Computed values

crystal	space group	case	functional	remark	result
ordered Hf₂.₅Zr₀.₅Co₂	P4/mmm	-	r2SCAN	-	near-Fermi-level density of states (DOS, window half-width ≈ 0.4 eV) 0.598 states/eV per atom; electron spin polarization in an energy window around EF 29.81 %; maximum local spin moment 1.338 Bohr magnetons
As2SSe2	C2/m	Te substituting for Se (3-fold site), 1 in 12	r2SCAN+D3(BJ)-ATM	-	energy of substitution 0.35 eV
scandium silicide Sc₃Si₂	P4/mbm	aluminum-on-silicon substitution, 1 in 12	r2SCAN	-	energy of substitution 1.15 eV
cobalt nickel silicide CoNiSi₂	Pmc2₁	(0 1 0) facet, 11.5 Å film	r2SCAN	-	workfunction 4.15 eV
ScAgH₄Cr₂O₁₀	P1̄	-	r2SCAN	-	calculated largest eigenvalue gap in the neighborhood of the Fermi level 1.691 eV; calculated gap between the highest occupied and lowest unoccupied levels 1.691 eV
Rh₂Pt intermetallic	Pnma	neutral vacant platinum site, 24-atom cell, Rh-rich	r2SCAN	-	formation energy E_f 1.72 eV
FePtNi₂ intermetallic	I4/mmm	neutral vacant iron site, 32-atom cell	r2SCAN	-	average outward relaxation of the first-neighbor shell around the defect -0.014 Å; maximum change in position of a host atom 0.051 Å
scandium lead bismuth oxide ScPb₂BiO₆	P2₁/c	(0 1 0) facet, 5.8 Å film	PBEsol	-	E_vac − E_VBM 5.29 eV
Mg2PdGa3	P63/mmc	(10-10) surface, 4.5 Å film	r2SCAN	doubtful	workfunction 3.92 eV
Pd₁₂Zn₃Bi intermetallic	P4/mmm	magnesium-on-zinc substitution (site 2 of 2), 1 in 6	r2SCAN+SOC	doubtful: it includes the strain energy of another functional's geometry	energy of substitution -0.59 eV
InGa₅PSb₅	P3m1	-	HISS	doubtful: the cell isn't fully relaxed	calculated gap between the highest occupied and lowest unoccupied levels 0.149 eV
LaRhGa	P4/nmm	Zn substituting for Ga, 1 in 8	PBEsol	-	energy of substitution 0.84 eV
vanadium nickel phosphide VNiP	P6̄2m	silver-on-nickel substitution, 1 in 9	LDA	doubtful: the average over energy may be far from the value at the Fermi level itself, and can even change the other way	near-Fermi-level density of states (DOS, window half-width ≈ 0.4 eV) 0.945 states/eV per atom
Cs2TaBr2Cl2I2	Fmmm	-	r2SCAN	-	ΔH_mix relative to Cs₂TaCl₄I₂ (I4/mmm) and Cs₂TaBr₄I₂ (I4/mmm) -2.355 meV per atom
(1 0 1) Ruddlesden-Popper Sr₃Fe₂O₆ surface	I4/mmm	3.7 Å film	AM05	not the ground state	calculated electronic band gap 0.63 eV
NiGa2O4	Imma	N substituting for O (next to 3 Ga and 1 Ni), 1 in 16	HSE06	not the ground state	calculated gap between the highest occupied and lowest unoccupied levels 1.792 eV; total magnetic moment per cell 7 Bohr magnetons; maximum local spin moment 1.698 Bohr magnetons